Computed values

According to r2SCAN+rVV10, ZrIn2H6 [P-3m1, no. 164] has a lowest ω_opt(Γ) (< 0 if imaginary) of -207.4 1/cm.
According to DFT (r2SCAN), 4H-Au has a lowest ω_opt(Γ) (< 0 if imaginary) of 28.73 1/cm.